zinc-blende GaAs (F-43m, #216), Cu_Ga–V_As pair, ground-state configuration in each charge state by DD-r2SCAN => lowest principal value of the force dipole tensor at defect charge q = -1, Fermi level at the top of the valence band (positive when it dilates the crystal) -12.9 eV, second-largest principal value of the elastic dipole tensor P_ij at q = -1 with the Fermi level at the valence band edge (positive sign for expansion) -5.6 eV, maximum eigenvalue of the elastic dipole tensor P_ij for q = -1 and E_F = E_VBM (positive = expansive) -2.2 eV
gas-phase electron-impact dissociative ionization Ta(SH)4 + e⁻ → SH⁺ + Ta(SH)3 + 2e⁻ by r2SCAN-D4//ωB97X-D3(BJ) (remark: not checked against measurements; a ground state's spin is unsure) => thermodynamic threshold (T = 0 K) 14.20 eV
Ta (single atom) / free-standing 1L h-BN with one V_B, at the site where it adsorbs by r2SCAN+rVV10 (remark: this method missed its lab check) => atom–sheet distance, measured from the sheet's mid-plane 1.34 Å
gas-phase dissociative ionization e⁻ + AlH2(NEtMe) → AlH(NEtMe) + H⁺ + 2 e⁻ by B2GP-PLYP-D3(BJ)//ωB97X-D3(BJ) (remark: not checked against measurements) => thermodynamic threshold (T = 0 K) 17.15 eV
beta-Si3N4(0001) initially bearing 6.0 × 10¹⁴ F/cm² and 6.0 × 10¹⁴ NH/cm², with one N replaced by 3 F at each of 0.7 × 10¹⁴ sites/cm², 1.50 nm² surface cell by r2SCAN+rVV10 (remark: a rebuilt layer, which a real surface needn't reach) => mean net atomic charge (Bader) of added F with 1 Si neighbours -0.86 e, mean length of the F-Si bonds formed by added F with Si coordination number 1 1.575 Å
Ir(111) surface with a 1/4 ML (2×2) oxygen overlayer in fcc hollow sites, surface O atom (bonded to Ir, and to Ta of the adsorbate; 0.7 Å above the adsorbate-free surface's top heavy atom) beside intact adsorbed TaCl5, coverage 0.98 × 10¹⁴ cm⁻² by RPBE ΔSCF on r2SCAN+rVV10 geometries (remark: its lab check passed, but had no case like this; at best metastable, as a reacted form is lower; a bond of the surface opens) => O 1s core-level binding energy (CLBE, Fermi-level reference, aligned to one measured peak) 529.82 eV
low-density a-InGaZnO4 (ρ = 4.75 g/cm³), O atom (neighbours Zn at 1.90 Å (which has 4 O), In at 2.08 Å (4 O), In at 2.15 Å (5 O); 3.02 Å from the defect) at an O vacancy (charge +1; the missing O was bonded to 1 In and 2 Zn; nearest metals In at 1.9 Å, Zn at 2.4 Å, Zn at 2.7 Å, Ga at 3.2 Å and Ga at 3.4 Å) by LAK on r2SCAN geometries (remark: not checked against measurements; a learned potential made the glass; this form is never the stable one in HSE06) => oxygen-17 isotropic hyperfine coupling (HFC) -90.0 MHz, ¹⁷O hyperfine tensor eigenvalue closest to zero -77.0 MHz, principal value of A(¹⁷O) with the second-largest magnitude -77.0 MHz, ¹⁷O hyperfine principal value (largest in magnitude) -115 MHz
amorphous In-Ga-Zn oxide (In:Ga:Zn = 2:1:2), O atom (bonded to 2 Ga and 1 Zn; to 1 In and 2 Ga without the defect; 2.82 Å from the defect) at an O vacancy (charge 0; the missing O was bonded to 1 In and 2 Ga; nearest metals Ga at 1.2 Å, In at 1.9 Å, Ga at 2.1 Å, Ga at 3.3 Å and Zn at 3.4 Å) by r2SCAN (remark: not checked against measurements; a learned potential made the glass; it may ionize in a larger cell; with the core hole its sign may differ) => initial-state O 1s binding energy relative to the average for oxygen in the defect-free film -0.30 eV, O 1s binding energy shift in the initial-state approximation, relative to the same atom without the defect -0.32 eV
amorphous InGaZnO_x (In/Ga/Zn molar ratio 5/1/3), Zn atom (bonded to 4 O; 3.11 Å from the defect) at interstitial H (charge -1; as H on metal; nearest metals Zn at 1.7 Å, In at 2.0 Å, In at 3.0 Å, Zn at 3.1 Å and In at 3.5 Å) by r2SCAN (remark: not checked against measurements; a learned potential made the glass; usually not the lowest form at this charge; without the cell's charged background, about 0.2 eV higher per unit of positive charge; with the core hole its sign may differ) => initial-state Zn 1s binding energy relative to the average for zinc in the defect-free film -0.08 eV, Zn 1s binding energy shift in the initial-state approximation, relative to the same atom without the defect 0.01 eV
cubic Y2O3 (Ia-3, #206), V_O defect, μ_tot(q = +1) = 1 μB, μ_tot(q = 0) = 0 μB by HSE06 (remark: such values missed their lab check) => lattice relaxation energy in charge state +1, starting from the relaxed structure of charge state 0 0.79 eV, mean number of phonons emitted (Huang–Rhys factor) on relaxing in charge state +1 from the charge 0 geometry 17, effective mode energy in charge state +1, one-dimensional +1/0 configuration coordinate 37 meV, lattice relaxation energy in charge state 0, starting from the relaxed structure of charge state +1 0.76 eV, mean number of phonons emitted (Huang–Rhys factor) on relaxing in charge state 0 from the charge +1 geometry 17, effective mode energy in charge state 0, one-dimensional +1/0 configuration coordinate 36 meV
aqueous [Al(OH)2(H2O)3]⁺, trigonal bipyramidal, singlet by B3LYP-D4/C-PCM with 12 explicit outer waters => Al–O(H) bond length (avg.) 1.781 Å, Al–water bond distance (avg.) 1.913 Å, mean count of donated hydrogen bonds to outer-sphere water 6.5, average number of hydrogen bonds accepted from outer-sphere water molecules 3.5
Ge–H bond breaking by F⁻ attack on GeH(SiH3)2-H in water (cluster model for SiGe), 3 extra explicit H2O, [etchant] = 1 M, direct route, no adduct by ωB97M-V/SMD//B3LYP-D4 (remark: this method missed its lab check) => ΔE_el(separated reactants → reactant complex) -23.2 kJ/mol, electronic energy of the transition state relative to the separated reactants (Ge-O forms, Ge-H breaks and H transfer) 136.2 kJ/mol, electronic energy of the exit-channel complex relative to the separated-reactant asymptote 14.8 kJ/mol
subsurface nitrogen occupying an interstitial position in Rh(110), N areal density 1.6 nm⁻², energetically preferred site between 2.15 and 4.3 Å deep by rev-vdW-DF2 => maximum atomic displacement d_max in the host 0.15 Å, elastic strain energy stored in the host lattice 0.70 eV
La3Pt4 (R-3), r2SCAN structure by r2SCAN with spin–orbit coupling + Boltzmann transport with a constant mean free path (remark: the same calculation in r2SCAN missed its lab check; the mean Hall coefficient's sign depends on the scattering that is assumed) => ordinary Hall effect (OHE) coefficient in a weak a-axis magnetic field at 295 K (negative for electrons) -4.99 ×10⁻¹⁰ m³/C, 295 K low-field ordinary Hall coefficient (B along c, electrons negative, holes positive) 6.30 ×10⁻¹⁰ m³/C, ordinary R_H at 295 K (low-field limit, directional average, negative if electron-like) -1.23 ×10⁻¹⁰ m³/C
the gas-phase dissociative electron attachment e⁻ + SnO(OH)2 → SnO(OH) + OH⁻ by PBE0-D3(BJ)//ωB97X-D3(BJ) (remark: not checked against measurements) => thermodynamic threshold (T = 0 K) 1.20 eV
amorphous Al2O3 surface with OH at an areal density of 7.2 nm⁻², O atom (bonded to C, and to Al of the surface) of intact adsorbed HCOOH, coverage 0.90 × 10¹⁴ cm⁻² by PBEsol ΔSCF on r2SCAN+rVV10 geometries (remark: one small patch, and a learned potential made the glass; the surface is metastable, as it has a lower form; at best metastable, as a reacted form is lower) => O 1s XPS binding energy referred to the vacuum level of the surface before adsorption and calibrated to a single measured peak 538.85 eV, O 1s binding energy shift relative to the substrate peak 2.81 eV
amorphous oxide of In and Zn in the atomic ratio 1:5, O atom (bonded to 4 Zn; to 5 Zn without the defect; 2.49 Å from the defect) at an O vacancy (charge +2; the missing O was bonded to 4 Zn; nearest metals Zn at 2.1 Å, Zn at 2.5 Å, Zn at 2.6 Å, Zn at 2.7 Å and Zn at 3.7 Å) by HSE06 on r2SCAN geometries (remark: such values missed their lab check; a learned potential made the glass; includes a lasting rearrangement of the glass) => ¹⁷O QCC (C_Q) 6.08 MHz
gas-phase reaction GeH4 + HCOOH → GeH3OCHO + H2 by transition-state theory with Eckart tunneling on PW6B95-D3(BJ)//ωB97X-D3(BJ) (remark: the same calculation in ωB97M-V missed its lab check on rates) => log10 rate constant (cm3 molecule-1 s-1, 100 °C, high-P limit) -34.1, log10 rate constant (cm3 molecule-1 s-1, 200 °C, high-P limit) -29.6, log10 rate constant (cm3 molecule-1 s-1, 300 °C, high-P limit) -26.7, log10 rate constant (cm3 molecule-1 s-1, 400 °C, high-P limit) -24.5
adsorbed CCC(C)CCHCO on Ru(10-11) by rev-vdW-DF2 => q_Bader(ads) -2.10 e, work function change upon adsorption at one adsorbate per 0.93 nm² -0.04 eV, highest-frequency harmonic mode of the adsorbate 3012 cm-1
adsorbate-free Si(100) with buckled Si-Si dimers in a p(2×2) arrangement, C atom (in CH3; bonded to 3 H, and to Si of the surface) of reacted AlMe2(OiPr) (split into C4H10AlO (on Si) and CH3 (on Si)), coverage 0.85 × 10¹⁴ cm⁻² by r2SCAN ΔSCF on r2SCAN+rVV10 geometries (remark: not checked against measurements; other products may be lower) => C 1s core-level shift with respect to C bound to 3 H and Al in gaseous dimethylaluminum isopropoxide -0.58 eV, initial-state part of the C 1s shift (relative to C bonded to 3 H and Al in gaseous AlMe2(OiPr)) 1.44 eV, final-state (screening) part of the C 1s shift (relative to C bonded to 3 H and Al in gaseous AlMe2(OiPr)) -2.02 eV
amorphous InGaZnO_x (In/Ga/Zn molar ratio 2/3/1), O atom (bonded to 1 In, 1 Ga and 1 Zn at 1.80 to 2.15 Å), melt-quench model no. 1, without defects by r2SCAN with semicore states (remark: such values missed their lab check; a learned potential made the glass) => ¹⁷O QCC (C_Q) 3.81 MHz
gas-phase reaction SiMe3(NC4H8) + HF → SiMe2F(NC4H8) + CH4, NC4H8: pyrrolidino by r2SCAN-D4//PBE0-D3(BJ) (remark: not checked against measurements; the barrier from the reactants' complex may be much higher) => ΔH^‡ at 298 K for one step, referenced to isolated reactants 106.5 kJ/mol
amorphous InGaZnO_x (In/Ga/Zn molar ratio 2/1/1), O atom (bonded to 2 In and 2 Zn; 2.56 Å from the defect) at an O vacancy holding two H (charge +2; as one H on metal and a hydroxyl; the missing O was bonded to 1 In, 1 Ga and 2 Zn; nearest metals In at 1.8 Å, Zn at 2.0 Å, Zn at 2.2 Å, Ga at 2.4 Å and Zn at 3.6 Å) by LAK on r2SCAN geometries (remark: such values missed their lab check; a learned potential made the glass) => ¹⁷O QCC (C_Q) 3.08 MHz
intermediate species in the formation of MoH(BH2O)Cl4 from MoOCl4 and BH3 by gas-phase addition, S = 0, new bonds formed and old bonds not yet broken by r2SCAN-D4//ωB97X-D3(BJ) (remark: not checked against measurements) => ΔH(298 K) relative to separated reactants -58.1 kJ/mol
pseudomorphic Ru overlayer on Cu(111), 1 ML film by r2SCAN+rVV10 => E_vac − E_F 5.68 eV, closest film–substrate contact to Cu, first film layer 2.62 Å, average Bader charge of the first-layer atoms -0.06 e, unsigned Hirshfeld spin moment per atom in the outermost layer 0.63 μ_B, top-layer d-band center, ε_d − E_F -1.65 eV
3R-MoS2 (R3m), Ge on S's site, on the 3a site with 3 Mo neighbours at a mean 2.40 Å, in the growth that favours it most, with chemical potentials relative to the elements of -0.18 eV for Ge and -1.4 eV for S by r2SCAN+rVV10 with HSE06 band edges (remark: not checked against measurements) => energy of formation for net charge +1 with the electron chemical potential at the VBM 2.38 eV, energy of formation for net charge -1 with the electron chemical potential at the VBM 2.39 eV, energy of formation for net charge -2 with the electron chemical potential at the VBM 3.34 eV, energy of defect formation with the Fermi level at the gap centre 1.68 eV
Ni2Al3 (P-3m1, #164), C_i defect by LAK + defect scattering theory (remark: not checked against measurements) => Δρ_0,avg/c in the dilute limit 28.6 μΩ cm per at.%
SiH3F_ads → SiH2F_ads + H_ads step on the Ru/Si-terminated surface of CsCl-type RuSi(110) by optB88-vdW//rev-vdW-DF2 (remark: the same calculation in rev-vdW-DF2 missed its lab check; it probably has a faster way to split) => forward activation barrier from the adsorbed reactant 0.37 eV, E_TS − E(gas-phase reactant) -1.11 eV
clean GaN(10-10), reaction GeH4(g) → GeH3* + H* (dissociative adsorption; GeH3 goes to the N atom and H to the Ga atom) at two bonded surface atoms (bare Ga and bare N), 1.32 nm² cell by transition-state theory on RPBE//r2SCAN+rVV10 (remark: r2SCAN+rVV10 missed its lab check on barriers) => log₁₀ of the rate of crossing the barrier from the gas, per free site, in s⁻¹, at p = 1 Torr and T = 700 °C -0.7, log₁₀ of the rate of crossing the barrier from the gas, per free site, in s⁻¹, at p = 1 Torr and T = 900 °C 0.0, log₁₀ of the rate of crossing the barrier from the gas, per free site, in s⁻¹, at p = 1 Torr and T = 1100 °C 0.5
the gas-phase reaction AsMe2(NiPr2) → AsMe2 + NiPr2 by a collision-limit estimate on PBE0-D3(BJ) (remark: not checked against measurements) => upper limit of log10 k∞ (k∞ in s⁻¹) at 200 °C -4.1, upper limit of log10 k∞ (k∞ in s⁻¹) at 300 °C 0.1, upper limit of log10 k∞ (k∞ in s⁻¹) at 400 °C 3.0
an isolated pair of neutral O and Te atoms, lowest electronic state found, classical scattering by the repulsive part of the potential, by centre-of-mass energy by scalar-relativistic CCSD(T) (remark: not checked against measurements) => diffusion cross section at 100 eV 3.16 Å², diffusion cross section at 300 eV 1.88 Å², diffusion cross section at 1000 eV 0.915 Å², diffusion cross section at 3000 eV 0.416 Å²
gaseous GeH3(NiPr2), name: (diisopropylamino)germane by ωB97X-D3(BJ) => Hirshfeld atomic charge of Ge 0.32 e, q_min (Hirshfeld, one terminal H on central Ge) -0.08 e, highest Hirshfeld atomic charge of a terminal hydrogen bound to the central germanium -0.06 e, Hirshfeld charge on the diisopropylamido ligand -0.10 e